Calculated properties

formula, space group, system, functional, remark, result
Cu2O(100) with 5.6 bridging OH per nm² (a model of copper's native oxide), -, "reaction C4H12NOSi* + H2O → C4H13NOSi + OH* at a full inhibitor layer of bis(dimethylamino)dimethylsilane (bound by SiMe2(NMe2)2 + H* → SiC4H12N* + C2H7N; 1.4 per nm²), 1.43 nm² cell", optB88-vdW//r2SCAN+rVV10, r2SCAN+rVV10 missed its lab check on layers' densities and losses, reaction energy (from the separated reactants to the adsorbed products) 0.76 eV; reaction energy (from the separated reactants to the separated products) 0.92 eV; desorption energy of the gaseous product 0.16 eV
the reaction ScCp2Cl* + AlI3* → ScCp2* + AlClI3* on Al/Sc-terminated Al3Sc(111), -, -, optB88-vdW//rev-vdW-DF2, this method puts whole depositions too far uphill, reaction energy (each species adsorbed separately) 0.80 eV
"freestanding (001)-oriented Hf₀.₅Zr₀.₅O₂ thin film 6 cation layers thick, cut from the ferroelectric orthorhombic Pca2_1 phase", -, "polar axis [001], Hf planes alternating with Zr planes, adsorbed F⁻ (positive face) and F on O sites (negative face), each at a coverage of 1 per 26 Å²", r2SCAN+rVV10, the same calculation in HSE06 missed its lab check; the k-mesh can miss a band edge, "ionisation energy (from the bulk band edge, polarization's positive face) 6.77 eV; ionisation energy (from the bulk band edge, polarization's negative face) 7.70 eV"
InGaZnO4, P2/m, "vanadium (V, which isn't a vacancy) on Ga's site, with its cations ordered, net spin 1 μB at charge +1 and 2 μB at charge 0", HSE06 hybrid DFT, such energies were too low in their lab check, vertical photoionization energy (electron release from charge 0) 1.70 eV; vertical emission energy if radiative (hole capture at charge 0) 1.32 eV
Ru(C₂H₅)(CO)₂ adsorbed on the Ru(0001) surface, -, -, optB88-vdW//rev-vdW-DF2, the same calculation in rev-vdW-DF2 missed its lab check, "formation energy (against Ru(s), CH4(g), H2O(g) and H2(g)) 3.37 eV"
monoclinic (P21/c) Hf0.5Zr0.5O2 with Dy on 6.25% of the cation sites and compensating vacancies on 1.56% of the O sites, -, "stress-free, one quasi-random Hf15Zr15Dy2O63 cell", r2SCAN+rVV10, -, mean static permittivity (at fixed strain) 18.1; lowest principal static permittivity (at fixed strain) 15.3; middle principal static permittivity (at fixed strain) 18.8; highest principal static permittivity (at fixed strain) 20.3
Si(100)-(2×1) with one OH and one H coadsorbed on each dimer in a non-alternating arrangement along the row, -, "surface O atom (bonded to H and Si, and to B of the adsorbate; donating an H bond to O; 0.1 Å below the adsorbate-free surface's top heavy atom) beside intact adsorbed BCl3, adsorbed at a surface density of 0.85 × 10¹⁴ per cm²", r2SCAN ΔSCF on r2SCAN+rVV10 geometries, "its lab check passed, but had no case like this; at best metastable, as a reacted form is lower", "core-level O 1s binding energy (from the vacuum level of the adsorbate-free surface, calibrated to one measured line) 538.20 eV"
V2N, P-31m, "Cu on N's site, the lowest of the inequivalent sites, rich limits set by the pure elements or spontaneous vacancies, ignoring other compounds", PBEsol on r2SCAN geometries, not checked against measurements, "solution energy (V-rich, Cu from bulk Cu) 3.73 eV; solution energy (N-rich, Cu from bulk Cu) 7.11 eV"
reaction Cu(acac)* → Cu* + acac* on Cu(111), -, acac: acetylacetonate, harmonic transition-state theory on optB88-vdW//rev-vdW-DF2, the same calculation in rev-vdW-DF2 missed its lab check on barriers, "log10 of the forward rate constant in s⁻¹ (200 °C) 6.3; log10 of the forward rate constant in s⁻¹ (300 °C) 7.4; log10 of the forward rate constant in s⁻¹ (400 °C) 8.2; log10 of the backward rate constant in s⁻¹ (300 °C, per site at unit coverages) 11.7"
Mo(110) with its terrace covered by 5.4 Cl per nm², -, "etch step *MoO2Cl + *Cl → MoO2Cl2(g) (the Mo is an adatom, and takes Cl from the terrace), periodic surface cell, 1.12 nm² in area", RPBE//r2SCAN+rVV10, not checked against measurements, "activation barrier (from the start of the path) 0.14 eV; reverse barrier (from the adsorbed products) 0.19 eV; overall barrier (largest rise from any state to a later one, desorption included) 2.25 eV"
one Mo atom on a free-standing 1H-WSe₂ monolayer with a top-bottom Se vacancy pair at the closest possible separation, -, -, HSE06+rVV10 on r2SCAN+rVV10 geometries, not checked against measurements; assumes that the spin changes freely; leaving the opening costs more, barrier to pass through the sheet from where it lands 1.72 eV
interstitial H in a non-crystalline In-Ga-Zn mixed oxide (In:Ga:Zn = 1:3:6 by moles of metal), -, site mean, HISS + transition-state theory with r2SCAN prefactors, a learned potential made the glass; not checked against measurements; in r2SCAN it would probably ionise first at some sites, "log10 of the lowest-barrier hop's rate per second (charge -1, H moves among the metals, at 100 °C) 1.9; log10 of the lowest-barrier hop's rate per second (charge -1, H moves among the metals, at 250 °C) 5.1; log10 of the lowest-barrier hop's rate per second (charge -1, H moves among the metals, at 400 °C) 6.8"
"thermal ALD of TiSi on Si-terminated TiSi(210) (axes b < c < a) from TiCl4, then Si2Cl6, then H2", -, "doses: 10 Pa for 2 s then 100 Pa for 10 s then 100 Pa for 10 s, with 5 s purges", a mean-field microkinetic model on optB88-vdW//rev-vdW-DF2 (worse than guessing on published processes), "this model missed its lab check; no growth of TiSi; that may be false, as this functional puts deposition too far uphill; not yet steady", net Si growth per cycle (200 °C) 0.00 atoms/nm²; net Ti growth per cycle (200 °C) 0.00 atoms/nm²
Mg-doped antipolar orthorhombic Pbca HfO₂ with 3.12% Mg on the cation sites and 1.56% charge-compensating O vacancies on the O sites, -, "lattice-matched to the polar phase's (001) plane under -2% biaxial strain, own minimum-energy orientation, cation disorder from a single Hf₃₁MgO₆₃ SQS", GGA-PBEsol, not checked against measurements, shortest edge of the pseudocubic cell 4.915 Å; middle edge of the pseudocubic cell 5.116 Å; longest edge of the pseudocubic cell 5.223 Å
cubic Ir, Fm3̄m, Y on Ir's site at the intrinsic stacking fault on (111), r2SCAN meta-GGA, not checked against measurements, "segregation energy (on the site nearest the fault plane, negative if bound) -0.457 eV"
gas-phase dissociation HfCl4(PMe3)⁺ → HfCl3(PMe3)⁺ + Cl, -, -, ωB97M-V//ωB97X-D3(BJ), not checked against measurements, dissociation energy at 0 K 2.15 eV
bare anatase TiO2(101), -, "reaction MoO2Cl* → MoO2* + Cl* (further dissociation; following MoO2Cl2 → MoO2Cl* + Cl*; the grafted Mo is bonded to two O of the surface), 1.16 nm² cell", transition-state theory on r2SCAN+rVV10, not checked against measurements, log10 of the rate constant of crossing the barrier in s⁻¹ (100 °C) -0.5; log10 of the rate constant of crossing the barrier in s⁻¹ (200 °C) 2.2; log10 of the rate constant of crossing the barrier in s⁻¹ (300 °C) 3.9; log10 of the rate constant of crossing the barrier in s⁻¹ (400 °C) 5.1
the aqueous equilibrium [WO(C4H4O6)(OH)2(H2O)] ⇌ [WO2(C4H4O6)(OH)]⁻ + H2O + H⁺, -, "ligand, in any protonation state: L-tartrate", r2SCAN-D4/SMD//B3LYP-D4 with no outer waters and a literature proton hydration energy, the same calculation in ωB97M-V/SMD missed its lab check; the method's mean absolute error on like measurements is 4.0 log units, pKa at 25 °C -0.9
cleavage of the Ge–O bond by HF in water for the Ge(OH)₃-OSi(OH)₃ cluster model of oxidized SiGe, -, "3 extra explicit H2O, [etchant] = 1 M, associative pathway", PBE0-D3(BJ)/SMD//B3LYP-D4, this method missed its lab check; the change with temperature is unreliable, "log10 of the Eyring rate per bond in s⁻¹ (80 °C, 1 mol/L of etchant) 6.9"
M-phase (P21/c) HfO₂ (110) film with 8 layers of metal ions and vacuum on both sides, -, "O → 2 Cl substitution, 1 per 38 Å² on each side", one-shot HSE06 on r2SCAN+rVV10 orbitals and geometries, not checked against measurements, "surface energy (mean of both faces, relative to the crystal and free HCl and H2O at 0 K) 0.62 J/m2; energy relative to the bulk monoclinic (P21/c) phase and free HCl and H2O at 0 K 181.9 meV per cation; energy change from the bare film (per O replaced by 2 Cl, taking up HCl and giving off H2O, negative if favorable) -2.128 eV; change in ionisation energy from the bare film (from the bulk band edge, mean of both faces) 2.66 eV"
"cerium-doped ZrO₂ in the polar Pca2_1 phase, Ce on 6.25% of cation sites", -, "ε_biax = -3%, (111) film, one Zr₃₀Ce₂O₆₄ SQS, monodomain, axes: 1 long, 3 along P (P = 0 in fluorite)", DFT-LDA, not checked against measurements, "piezoelectric constant d33,f of a clamped film (along its normal) -6.24 pm/V"
gas-phase dissociative ionization e⁻ + Mo(MeCp)2 → Mo(MeCp) + MeCp⁺ + 2 e⁻, -, -, r2SCAN-D4//ωB97X-D3(BJ), not checked against measurements; a ground state's spin is unsure, thermochemical threshold energy at 0 K 12.99 eV
"hydroxylated α-cristobalite SiO₂(101) (single silanols, 4.9 OH/nm²)", -, "N atom (in C2H9N2Si; bonded to 2 H and N; accepting an H bond from O, donating an H bond to O) of the adsorbed product of the step O-SiMe2(NMe2)* + N2H4 → O-SiMe2(NHNH2)* + HNMe2 (earlier: SiMe2(NMe2)2 binds at O-H and loses NMe2 as HNMe2), adsorbed at a surface density of 0.61 × 10¹⁴ per cm²", PBEsol ΔSCF on r2SCAN+rVV10 geometries, not checked against measurements; the product may have lower forms, core-level N 1s binding-energy shift (relative to N bonded to 2 H and N in gaseous N2H4) -0.02 eV
pristine TiN(100), -, "reaction Hf(NMe2)4 → C8H23HfN4* + H* (by C-H scission, with the H going to the surface's N; Hf(NMe2)4 = tetrakis(dimethylamido)hafnium), 1.16 nm² supercell, gas pressure 10 Pa", transition-state theory on r2SCAN+rVV10, this method missed its lab check on sticking probabilities; crowded by its periodic images; with estimated vibrations, log10 of the prefactor of the reaction from the adsorbed state in s⁻¹ (250 °C) 12.3; log10 of the rate constant of the reaction from the adsorbed state in s⁻¹ (250 °C) 1.1